At the r²SCAN+rVV10 level, U3PaRb4S8 (R-3m, #166) shows a number of electrons in occupied 5f states per U atom of 3.0, a normalized first moment of the occupied U 5f projected density of states about EF of -0.80 eV, a number of electrons in occupied 3p states per S atom of 4.7 and a normalized first moment of the occupied S 3p projected density of states about EF of -4.00 eV.
At the DFT (r2SCAN) level, Ga8AuPd2 (C2/m, #12) shows a number of electrons in occupied 4p states per Ga atom of 2.0 and a normalized first moment of the occupied Ga 4p projected density of states about EF of -4.39 eV.
At the DFT (r2SCAN) level, TcBa2LiN4 (P2_1/m, #11) shows a number of electrons in occupied 5p states per Ba atom of 5.9, an occupied Ba 5p band centre relative to the VBM of -11.63 eV, a number of electrons in occupied 4d states per Tc atom of 4.8, an occupied Tc 4d band centre relative to the VBM of -3.90 eV, a number of electrons in occupied 2p states per N atom of 4.3 and an occupied N 2p band centre relative to the VBM of -1.84 eV.
According to DFT (r2SCAN), SnGaIr2La (P4/nmm, #129) has a number of electrons in occupied 5p states per Sn atom of 2.7 and a normalized first moment of the occupied Sn 5p projected density of states about EF of -3.57 eV.
At the r²SCAN+rVV10 level, Ga4Hg11As4Br16 (C2/m, #12) shows a number of electrons in occupied 5d states per Hg atom of 9.9, an occupied Hg 5d band centre relative to the VBM of -6.15 eV, a number of electrons in occupied 4s states per Ga atom of 1.0, an occupied Ga 4s band centre relative to the VBM of -7.95 eV, a number of electrons in occupied 4p states per Ga atom of 1.7 and a number of electrons in occupied 4s states per As atom of 1.8.
At the DFT (r2SCAN) level, Zn2Zr3 (P4/mmm, #123) shows a number of electrons in occupied 4d states per Zr atom of 3.4, a normalized first moment of the occupied Zr 4d projected density of states about EF of -1.57 eV, a number of electrons in occupied 3d states per Zn atom of 9.9 and a normalized first moment of the occupied Zn 3d projected density of states about EF of -7.31 eV.
According to r²SCAN+U, CaFeO(AsO4) (P212121) has a number of electrons in occupied 3d states per Fe atom of 5.7, an occupied Fe 3d band centre relative to the VBM of -5.72 eV, a number of electrons in occupied 4s states per As atom of 0.5, an occupied As 4s band centre relative to the VBM of -9.44 eV, a number of electrons in occupied 4p states per As atom of 1.2 and an occupied As 4p band centre relative to the VBM of -5.67 eV.
According to DFT (r2SCAN), Gd3CCl3 (I4132) has a number of electrons in occupied 5d states per Gd atom of 1.9, a normalized first moment of the occupied Gd 5d projected density of states about EF of -3.45 eV, a number of electrons in occupied 4f states per Gd atom of 7.1, a normalized first moment of the occupied Gd 4f projected density of states about EF of -5.80 eV, a number of electrons in occupied 2p states per C atom of 3.3 and a normalized first moment of the occupied C 2p projected density of states about EF of -2.62 eV.
At the DFT (r2SCAN) level, Al3IrRh2 (P4/mmm, #123) shows a number of electrons in occupied 4d states per Rh atom of 8.5, a normalized first moment of the occupied Rh 4d projected density of states about EF of -3.66 eV, a number of electrons in occupied 5d states per Ir atom of 8.2, a normalized first moment of the occupied Ir 5d projected density of states about EF of -4.05 eV, a number of electrons in occupied 3p states per Al atom of 2.1 and a normalized first moment of the occupied Al 3p projected density of states about EF of -5.16 eV.
At the DFT (r2SCAN) level, Nb3BaO7N (Cm, #8) shows a number of electrons in occupied 2p states per N atom of 4.1 and an occupied N 2p band centre relative to the VBM of -1.18 eV.
According to DFT (r2SCAN), Al5CuRhLa (Imm2, #44) has a number of electrons in occupied 5d states per La atom of 2.2, a normalized first moment of the occupied La 5d projected density of states about EF of -2.39 eV, a number of electrons in occupied 4f states per La atom of 0.2, a normalized first moment of the occupied La 4f projected density of states about EF of -1.62 eV, a number of electrons in occupied 4d states per Rh atom of 8.5 and a normalized first moment of the occupied Rh 4d projected density of states about EF of -3.22 eV.
According to DFT (r2SCAN), RhNi8La3 (R-3m, #166) has a number of electrons in occupied 4d states per Rh atom of 8.3 and a normalized first moment of the occupied Rh 4d projected density of states about EF of -2.59 eV.
At the DFT (r2SCAN) level, CoFeAs6 (C2/m, #12) shows a number of electrons in occupied 4p states per As atom of 3.4 and a normalized first moment of the occupied As 4p projected density of states about EF of -3.49 eV.
At the DFT (r2SCAN) level, BiIn5Mg2 (Pbam, #55) shows a number of electrons in occupied 6p states per Bi atom of 3.5 and a normalized first moment of the occupied Bi 6p projected density of states about EF of -3.05 eV.
According to r²SCAN+rVV10, TiAg3KS4 (P-43m, #215) has a number of electrons in occupied 3p states per K atom of 6.0, an occupied K 3p band centre relative to the VBM of -13.66 eV, a number of electrons in occupied 4d states per Ag atom of 9.8, an occupied Ag 4d band centre relative to the VBM of -3.55 eV, a number of electrons in occupied 3d states per Ti atom of 2.8 and an occupied Ti 3d band centre relative to the VBM of -2.84 eV.
At the DFT (r2SCAN) level, Ga4Rh3NiLa2 (P-4m2, #115) shows a number of electrons in occupied 4d states per Rh atom of 8.4, a normalized first moment of the occupied Rh 4d projected density of states about EF of -2.57 eV, a number of electrons in occupied 4s states per Ga atom of 1.1, a normalized first moment of the occupied Ga 4s projected density of states about EF of -6.86 eV, a number of electrons in occupied 4p states per Ga atom of 2.0 and a normalized first moment of the occupied Ga 4p projected density of states about EF of -2.92 eV.